Simulation summary

Mn2NSe [Cmcm] by DFT-r2SCAN (remark: the magnetic order is undecided) -> maximum local moment m_max 3.31 Bohr magnetons, saturation magnetization 0.00 T, magnitude of the spin polarisation of the Fermi-level density of states 0.00 %, magnetic energy difference ΔE = E_other − E_FM (lowest-energy other order) -272 meV per magnetic atom
Th2Rb7Se9 [P2/m] by DFT-r2SCAN -> net spin moment 0.00 Bohr magnetons per atom